First-principles data

Q: What does HSE06 give for Zr incorporated on the Si sublattice in beta-Si₃N₄ (in its lowest form at each charge) (remark: not checked against measurements)?
A: The acceptor level (0/−) above Ev is 4.48 eV, the pressure derivative of the (0/-1) level position above the valence-band maximum is 10 meV/GPa and the pressure derivative of the (0/-1) level depth below the conduction-band minimum is 3 meV/GPa.